monoclinic InAuSb2 (C2/m, no. 12) | GGA-PBEsol | density of states within about 0.2 eV of the Fermi level: 0.480 states/eV per atom
Zr3NbN4 (Cmmm), +2.25% shear strain between [001] and [010] | GGA-PBE | density of states within about 0.2 eV of the Fermi level: 0.378 states/eV per atom
VTe2, sheet | r²SCAN (remark: doubtful) | density of states within about 0.2 eV of the Fermi level: 0.600 states/eV per atom | largest spin moment on one atom: 1.633 μB
orthorhombic HfTiN2 (Pmmn, no. 59) | GGA-PBE | density of states within about 0.2 eV of the Fermi level: 0.318 states/eV per atom | shear modulus (Hill average): 144.6 GPa | Young's modulus (Hill average): 365.5 GPa | Poisson's ratio (Hill average): 0.264 | longitudinal speed of sound in a polycrystal: 6.765 km/s | transverse speed of sound in a polycrystal: 3.833 km/s
LiBi (P4/mmm) | GGA-PBE (remark: doubtful) | density of states within about 0.2 eV of the Fermi level: 0.337 states/eV per atom
orthorhombic K2TaNbSe6 (Pmm2, no. 25) | GGA-PBEsol (remark: doubtful) | density of states within about 0.2 eV of the Fermi level: 0.243 states/eV per atom
hexagonal AgIn (P-6m2, no. 187), +0.75% strain applied along the [11-20] axis | RPBE | density of states within about 0.2 eV of the Fermi level: 0.314 states/eV per atom | mean Fermi velocity: 11.16 10⁵ m/s | energy relative to the unstrained cell: 0.187 meV/atom | uniaxial stress, positive in tension: 0.305 GPa
antiperovskite Sc3InC (Pm-3m) | r²SCAN (remark: doubtful) | density of states within about 0.2 eV of the Fermi level: 0.102 states/eV per atom
tetragonal Sc2ZnSn (P4/mmm, no. 123) | PW91+SOC | density of states within about 0.2 eV of the Fermi level: 0.580 states/eV per atom | mean Fermi velocity: 3.078 10⁵ m/s
orthorhombic Mn2FeNi3 (Pmmm, no. 47), -2% strain applied along the [100] axis | GGA-PBE | density of states within about 0.2 eV of the Fermi level: 1.187 states/eV per atom | spin polarisation near the Fermi level: 33.14 % | largest spin moment on one atom: 2.322 μB
tetragonal Eu2SeTe (P4/mmm, no. 123) | PW91 (remark: doubtful) | density of states within about 0.2 eV of the Fermi level: 0.618 states/eV per atom | spin polarisation near the Fermi level: 82.10 %
trigonal Cu2MgSiS4 (P-3m1, no. 164) | PBE+rVV10L | density of states within about 0.2 eV of the Fermi level: 0.422 states/eV per atom
Fe5Co3 (Im-3m), -0.8% biaxial strain in the (001) plane | GGA-PBEsol | density of states within about 0.2 eV of the Fermi level: 0.503 states/eV per atom | spin polarisation near the Fermi level: -35.47 % | largest spin moment on one atom: 2.643 μB | energy relative to the unstrained cell: 1.458 meV/atom | mean in-plane stress, positive in tension: -2.488 GPa
cubic perovskite PbMoO3 (Pm-3m, no. 221), under an applied pressure of 4 GPa | r2SCAN+rVV10 | density of states within about 0.2 eV of the Fermi level: 0.388 states/eV per atom
tetragonal Pd2GeSi (P4/mmm, no. 123) | GGA-PBEsol | density of states within about 0.2 eV of the Fermi level: 0.480 states/eV per atom | mean Fermi velocity: 6.631 10⁵ m/s | Drude plasma energy (mean over directions): 6.834 eV | Drude plasma energy (in the basal plane): 6.714 eV | Drude plasma energy (along c): 7.067 eV | resistivity times mean free path, ρλ (mean over directions): 8.263 10⁻¹⁶ Ω m²
orthorhombic Sr2Cu3O5 (Immm, no. 71), ε_biax = -3% in the (100) plane, all other strains zero | GGA-PBEsol | density of states within about 0.2 eV of the Fermi level: 0.396 states/eV per atom | energy relative to the unstrained cell: 29.17 meV/atom | mean in-plane stress, positive in tension: -13.43 GPa